First-principles data

Calculations on Ba2ScTeO6 (space group Fm-3m) with r²SCAN yield a plasma frequency of 2.42 eV, a rms Fermi velocity of 3.37 ×10⁵ m/s and a resistivity times mean free path of 28.7 ×10⁻¹⁶ Ω m². With r²SCAN, we obtain for Ti8Al4C3O (space group P-3m1) a plasma frequency of 3.30 eV, a rms Fermi velocity of 4.03 ×10⁵ m/s, a resistivity times mean free path of 19.2 ×10⁻¹⁶ Ω m², a lowest plasma frequency of 1.00 eV, a highest plasma frequency of 3.97 eV and a resistivity times mean free path along best axis of 13.3 ×10⁻¹⁶ Ω m².